formula	case	functional	remark	result
NiCp2 adsorbed on bare Mo(110)	coverage 0.89 per nm², intact	r2SCAN+rVV10	partly dissociated, with a bond stretched by over 18%; at best metastable, as a reacted form is lower in r2SCAN+rVV10	deformation energy of the surface 0.79 eV; deformation energy of the adsorbate 5.39 eV; interaction energy of the deformed adsorbate and surface -10.05 eV; nonlocal dispersion term of the adsorption energy -1.11 eV
freestanding monolayer h-BN with adsorbed NH$_3$	adsorbed as the whole molecule, 0.74 per square nanometre	r2SCAN+rVV10	-	deformation energy of the surface 0.00 eV; deformation energy of the adsorbate 0.00 eV; interaction energy of the deformed adsorbate and surface -0.15 eV; nonlocal dispersion term of the adsorption energy -0.08 eV; zero-point energy change on adsorption 0.03 eV; highest harmonic wavenumber of the adsorbate 3587 cm-1
HCOOH adsorption complex on hydroxylated m-HfO$_2$($\bar{1}$11) (2.3 terminal OH/nm², 2.3 bridging OH/nm², 2.3 H$_2$O/nm²)	adsorbed as the whole molecule, 0.76 per square nanometre	r2SCAN+rVV10	at best metastable, as a reacted form is lower in r2SCAN+rVV10	deformation energy of the surface 0.59 eV; deformation energy of the adsorbate 0.52 eV; interaction energy of the deformed adsorbate and surface -2.43 eV; nonlocal dispersion term of the adsorption energy -0.26 eV; zero-point energy change on adsorption 0.00 eV; highest harmonic wavenumber of the adsorbate 3060 cm-1
CO on clean anatase TiO$_2$(101)	adsorbed as the whole molecule, 0.86 per square nanometre	r2SCAN+rVV10	-	deformation energy of the surface 0.05 eV; deformation energy of the adsorbate 0.00 eV; interaction energy of the deformed adsorbate and surface -0.56 eV; nonlocal dispersion term of the adsorption energy -0.12 eV; zero-point energy change on adsorption 0.05 eV; highest harmonic wavenumber of the adsorbate 2238 cm-1
TiCl$_4$ adsorbed on the clean Au(111) surface	adsorbed as the whole molecule, 0.86 per square nanometre	r2SCAN+rVV10	the real surface's reconstruction is left out	deformation energy of the surface 0.00 eV; deformation energy of the adsorbate 0.00 eV; interaction energy of the deformed adsorbate and surface -0.68 eV; nonlocal dispersion term of the adsorption energy -0.47 eV; zero-point energy change on adsorption 0.00 eV; highest harmonic wavenumber of the adsorbate 500 cm-1
Ge(100)-(2×1) with one Cl on each dimer atom and adsorbed CHF$_3$	adsorbed as the whole molecule, 0.78 per square nanometre	r2SCAN+rVV10	-	deformation energy of the surface 0.00 eV; deformation energy of the adsorbate 0.00 eV; interaction energy of the deformed adsorbate and surface -0.20 eV; nonlocal dispersion term of the adsorption energy -0.12 eV; zero-point energy change on adsorption 0.01 eV; highest harmonic wavenumber of the adsorbate 3110 cm-1
BH$_3$ on fluorinated α-Al$_2$O$_3$(0001), bridging F density 15.3 × 10¹⁴ cm⁻²	adsorbed as the whole molecule, 0.73 per square nanometre	r2SCAN+rVV10	-	deformation energy of the surface 0.01 eV; deformation energy of the adsorbate 0.01 eV; interaction energy of the deformed adsorbate and surface -0.23 eV; nonlocal dispersion term of the adsorption energy -0.11 eV; zero-point energy change on adsorption 0.07 eV; highest harmonic wavenumber of the adsorbate 2691 cm-1
SiH3Cl adsorbed on TiN(111), with a full layer of NH in the places of the next N	coverage 1.08 per nm², intact	r2SCAN+rVV10	an idealized termination	deformation energy of the surface 0.01 eV; deformation energy of the adsorbate 0.00 eV; interaction energy of the deformed adsorbate and surface -0.30 eV; nonlocal dispersion term of the adsorption energy -0.20 eV; zero-point energy change on adsorption 0.02 eV; highest harmonic wavenumber of the adsorbate 2249 cm-1
SiCl$_4$ on β-Si$_3$N$_4$(0001) with 6.0 Cl and 6.0 NH per nm²	adsorbed as the whole molecule, 0.67 per square nanometre	r2SCAN+rVV10	-	deformation energy of the surface 0.00 eV; deformation energy of the adsorbate 0.00 eV; interaction energy of the deformed adsorbate and surface -0.31 eV; nonlocal dispersion term of the adsorption energy -0.24 eV; zero-point energy change on adsorption 0.01 eV; highest harmonic wavenumber of the adsorbate 616 cm-1
CF2 adsorbed on bare Si0.5Ge0.5(100), with buckled dimers (p(2×2))	coverage 0.82 per nm², intact	r2SCAN+rVV10	one random arrangement of the alloy	deformation energy of the surface 0.51 eV; deformation energy of the adsorbate 0.13 eV; interaction energy of the deformed adsorbate and surface -2.84 eV; nonlocal dispersion term of the adsorption energy -0.15 eV; zero-point energy change on adsorption 0.08 eV; highest harmonic wavenumber of the adsorbate 1104 cm-1
Pt(MeCp)Me3 adsorbed on bare Ru(0001)	coverage 0.99 per nm², intact	r2SCAN+rVV10	partly dissociated, with a bond stretched by over 18%; at best metastable, as a reacted form is lower in r2SCAN+rVV10	deformation energy of the surface 0.37 eV; deformation energy of the adsorbate 4.10 eV; interaction energy of the deformed adsorbate and surface -6.30 eV; nonlocal dispersion term of the adsorption energy -1.21 eV
BCl$_3$ adsorbed on the clean Cu(111) surface	adsorbed as the whole molecule, 1.14 per square nanometre	r2SCAN+rVV10	-	deformation energy of the surface 0.09 eV; deformation energy of the adsorbate 1.70 eV; interaction energy of the deformed adsorbate and surface -2.52 eV; nonlocal dispersion term of the adsorption energy -0.48 eV; zero-point energy change on adsorption -0.02 eV; highest harmonic wavenumber of the adsorbate 631 cm-1
CO$_2$ adsorbed on the amorphous SiO$_2$ surface carrying 4.1 OH per square nanometre	adsorbed as the whole molecule, 0.69 per square nanometre	r2SCAN+rVV10	one small patch, and a learned potential made the glass; the surface is metastable, as it has a lower form; at best metastable, as a reacted form is lower in r2SCAN+rVV10	deformation energy of the surface 0.01 eV; deformation energy of the adsorbate 0.00 eV; interaction energy of the deformed adsorbate and surface -0.41 eV; nonlocal dispersion term of the adsorption energy -0.15 eV; zero-point energy change on adsorption 0.02 eV; highest harmonic wavenumber of the adsorbate 2419 cm-1
SiH$_4$ adsorbate on a clean GaSb(110) substrate	adsorbed as the whole molecule, 0.63 per square nanometre	r2SCAN+rVV10	-	deformation energy of the surface 0.02 eV; deformation energy of the adsorbate 0.01 eV; interaction energy of the deformed adsorbate and surface -0.36 eV; nonlocal dispersion term of the adsorption energy -0.15 eV; zero-point energy change on adsorption 0.03 eV; highest harmonic wavenumber of the adsorbate 2261 cm-1
AlMe2Cl adsorbed on GaN(10-10), with one F on each top Ga and one H on each top N	adsorbed as the whole molecule, 1.01 per square nanometre	r2SCAN+rVV10	at best metastable, as a reacted form is lower in r2SCAN+rVV10	deformation energy of the surface 0.19 eV; deformation energy of the adsorbate 0.32 eV; interaction energy of the deformed adsorbate and surface -1.91 eV; nonlocal dispersion term of the adsorption energy -0.37 eV
benzotriazole adsorbed on W(110), with half a layer of O in threefold hollows (2×1)	coverage 0.88 per nm², intact	r2SCAN+rVV10	-	deformation energy of the surface 0.27 eV; deformation energy of the adsorbate 0.29 eV; interaction energy of the deformed adsorbate and surface -2.86 eV; nonlocal dispersion term of the adsorption energy -0.63 eV
clean C54-TiSi$_2$(001) with adsorbed COS	adsorbed as the whole molecule, 0.64 per square nanometre	r2SCAN+rVV10	partly dissociated, with a bond stretched by over 18%; the thin slab distorts; the surface is metastable, as it has a lower form	deformation energy of the surface 0.45 eV; deformation energy of the adsorbate 3.79 eV; interaction energy of the deformed adsorbate and surface -6.80 eV; nonlocal dispersion term of the adsorption energy -0.29 eV; zero-point energy change on adsorption -0.01 eV; highest harmonic wavenumber of the adsorbate 1196 cm-1
SiH$_4$ adsorbed on the amorphous InGaZnO$_4$ surface carrying 6.9 OH per square nanometre	adsorbed as the whole molecule, 0.86 per square nanometre	r2SCAN+rVV10	one small patch, and a learned potential made the glass; the surface is metastable, as it has a lower form	deformation energy of the surface 0.01 eV; deformation energy of the adsorbate 0.01 eV; interaction energy of the deformed adsorbate and surface -0.39 eV; nonlocal dispersion term of the adsorption energy -0.18 eV; zero-point energy change on adsorption 0.04 eV; highest harmonic wavenumber of the adsorbate 2291 cm-1
Si(100)-(2×1) with one F on each dimer atom and adsorbed F$_2$	adsorbed as the whole molecule, 0.85 per square nanometre	r2SCAN+rVV10	at best metastable, as a reacted form is lower in r2SCAN+rVV10	deformation energy of the surface 0.00 eV; deformation energy of the adsorbate 0.01 eV; interaction energy of the deformed adsorbate and surface -0.24 eV; nonlocal dispersion term of the adsorption energy -0.12 eV; zero-point energy change on adsorption 0.01 eV; highest harmonic wavenumber of the adsorbate 839 cm-1
SiH$_2$I$_2$ adsorbate on a clean RuAl(110) substrate	adsorbed as the whole molecule, 1.00 per square nanometre	r2SCAN+rVV10	at best metastable, as a reacted form is lower in r2SCAN+rVV10	deformation energy of the surface 0.11 eV; deformation energy of the adsorbate 0.03 eV; interaction energy of the deformed adsorbate and surface -1.83 eV; nonlocal dispersion term of the adsorption energy -0.53 eV; zero-point energy change on adsorption 0.00 eV; highest harmonic wavenumber of the adsorbate 2242 cm-1
ZnEt2 adsorbed on diamond(100)-(2×1), with one H on each dimer atom	adsorbed as the whole molecule, 0.99 per square nanometre	r2SCAN+rVV10	-	deformation energy of the surface 0.00 eV; deformation energy of the adsorbate 0.01 eV; interaction energy of the deformed adsorbate and surface -0.51 eV; nonlocal dispersion term of the adsorption energy -0.38 eV
SiMe4 adsorbed on hydroxylated bixbyite Y2O3(111), with 3.1 bridging OH per nm²	adsorbed as the whole molecule, 0.52 per square nanometre	r2SCAN+rVV10	-	deformation energy of the surface 0.01 eV; deformation energy of the adsorbate 0.02 eV; interaction energy of the deformed adsorbate and surface -0.61 eV; nonlocal dispersion term of the adsorption energy -0.32 eV
tBuOH adsorbed on bare CoSi2(111), ending in a Si-Co-Si trilayer	adsorbed as the whole molecule, 0.91 per square nanometre	r2SCAN+rVV10	-	deformation energy of the surface 0.06 eV; deformation energy of the adsorbate 0.15 eV; interaction energy of the deformed adsorbate and surface -1.16 eV; nonlocal dispersion term of the adsorption energy -0.37 eV
NiCp2 adsorbed on bare Rh(111)	coverage 1.01 per nm², intact	r2SCAN+rVV10	partly dissociated, with a bond stretched by over 18%; the clean slab may have lower forms	deformation energy of the surface 0.58 eV; deformation energy of the adsorbate 5.93 eV; interaction energy of the deformed adsorbate and surface -10.09 eV; nonlocal dispersion term of the adsorption energy -1.21 eV